F5HHg2 (space group Cmcm, no. 63) was studied in r²SCAN, where its electron effective mass for density of states calculations equals 0.47 m0, its effective DOS N_c (T = 300 K) equals 8e+18 cm^-3, its energy distance from the lowest conduction band to the next equals 1.38 eV, its hole eff. mass equals 2.7 m0, its density of states effective mass of holes equals 5.2 m0 and its hole effective density of states (Nv) at room temperature equals 3e+20 cm^-3.
BaMnSe3Zn (space group Cmcm, no. 63) was studied in r2SCAN+rVV10, where its bulk modulus K equals 47 GPa.
Within r²SCAN, Mo4Nb3 (space group I4/mmm, no. 139) (remark: metallic, and in good metals electrons carry most of the heat) is found to have a Pugh's ductility index (B/G) of 2.66, a longitudinal sound velocity v_L of 6.05 km s⁻¹, a transverse elastic wave velocity v_t of 3.03 km s⁻¹, a mean sound speed of 3.40 km s⁻¹, a Debye temperature θ_D of 397 K and a minimal lattice thermal conductivity (k_min) of 1.0 W/mK.
Within r²SCAN, RbBeUS4 (space group P21/m) is found to have a b-axis hole effective mass of 0.23 m0, a hole mass along the a-axis of 0.46 m0 and an effective mass of holes along c* of 26 m0.
Within r²SCAN, Pu4Sb2AsN2 (space group C2/m) is found to have a net magnetization of 0.00 μB per atom.
Within r²SCAN, Bi2IrO6 (space group Pc, no. 7) is found to have a Bi 6s contribution to N(E_F) in states per eV per Bi atom of 0.015, a Bi 6p contribution to N(E_F) in states per eV per Bi atom of 0.007, an Ir 5d contribution to N(E_F) in states per eV per Ir atom of 0.24 and an O 2p contribution to N(E_F) in states per eV per O atom of 0.061.
Ni9SiV2 (space group P4/mmm, no. 123) was studied in r²SCAN, where its 3d orbital population per V atom (occupied states) equals 3.9, its DOS-weighted average of E − E_F over occupied V 3d states equals -2.92 eV, its 3d orbital population per Ni atom (occupied states) equals 8.8, its DOS-weighted average of E − E_F over occupied Ni 3d states equals -2.51 eV, its 3p orbital population per Si atom (occupied states) equals 3.1 and its DOS-weighted average of E − E_F over occupied Si 3p states equals -5.19 eV.
Within r²SCAN, La3SiZn (space group P-1, no. 2) is found to have a C24 of -2.0 GPa, a C25 of 3.5 GPa, a C26 of -7.0 GPa, a C34 of -1.7 GPa, a C35 of -1.1 GPa and a C36 of -0.9 GPa.